Computed values

compound & symmetry & case & theory & surface energy per unit area [J m-2] & experimental value \\
\hline
fcc Ti(110) slab & - & 8.6 Å slab & PBEsol & 2.07 & Ti (P63/mmc): mean surface energy 1.7 J/m² \\
ZnWO4 & P2/c & (010) surface, 5.8 Å film & vdW-DF-cx & 0.64 & - \\